Crystal; System; Method; Ru–N separation for the bond that undergoes scission in the reaction [Å]; Mayer bond order of the Ru–N bond broken in the reaction; H–N separation for the bond that undergoes scission in the reaction [Å]; Mayer bond order of the H–N bond broken in the reaction; r(Ru–N) for the bond made in the reaction [Å]; Ru–N Mayer BO (bond made in the reaction)
reactant complex of the gas-phase protolysis Ru(Me-amd)2(CO)2 + (CH3)3CNH2 → Ru((CH3)3CNH)(Me-amd)(CO)2 + HMe-amd; "singlet; HMe-amd: N,N'-dimethylacetamidine, Me-amd: N,N'-dimethylacetamidinate"; ωB97X-D3(BJ); 2.09; 0.58; 1.04; 0.88; 2.18; 0.42
the reactant complex of the gas-phase protolysis Ru(Me-amd)2(CO)2 + HN(CH3)2 → Ru(N(CH3)2)(Me-amd)(CO)2 + HMe-amd; "singlet; HMe-amd: N,N'-dimethylacetamidine, Me-amd: N,N'-dimethylacetamidinate"; ωB97X-D3(BJ); 2.09; 0.55; 1.04; 0.87; 2.18; 0.40